Computed values

DFT-r2SCAN predicts that the (10-1) surface of Ca2YSbO6 (P21/c) has a surface energy σ of 1.36 J m-2. r²SCAN+rVV10 predicts that Be1 Na6 O4 (P6$_{3}$mc) has an elastic shear modulus of 44 GPa and an E of 109 GPa.